DFT results

TiZrPb$_{2}$O$_{6}$ [R3m, #160], Ce substitutional on Ti by HSE06 (remark: this charge state isn't settled) => d$_{min}$(Ce–O), q = 0 2.13 angstrom, cerium displacement from the lattice site in the 0 charge state 0.05 angstrom, d$_{min}$(Ce–O), q = -1 2.24 angstrom, cerium displacement from the lattice site in the -1 charge state 0.02 angstrom, d$_{min}$(Ce–O), q = -2 2.23 angstrom, cerium displacement from the lattice site in the -2 charge state 0.03 angstrom
wurtzite BeO, Ce substitutional on Be by HSE06 => d$_{min}$(Ce–O), q = +2 2.04 angstrom, cerium displacement from the lattice site in the +2 charge state 0.02 angstrom, d$_{min}$(Ce–O), q = +1 2.11 angstrom, cerium displacement from the lattice site in the +1 charge state 0.03 angstrom, d$_{min}$(Ce–O), q = 0 2.13 angstrom, cerium displacement from the lattice site in the 0 charge state 0.12 angstrom